At the DFT-r2SCAN level, a Ga dangling bond (backed by three N) with added O near the interface of SiO2 on the polar faces of GaN (interface 1 (SiO2 on Ga-polar GaN(0001)), 0.6 Å into the GaN) (remark: one site in one model; the site was built around H, so may be tight; a lower structure may be missing; the passivant also bonds to other atoms; not checked against measurements) shows a ΔE(passivation) with O2 molecules as the source or sink of atoms, for εF at midgap in GaN (negative values exothermic) of -1.26 eV and a passivation reaction energy (negative if exothermic) from H2O, releasing H2 (Fermi level at mid-gap of GaN) of 1.22 eV.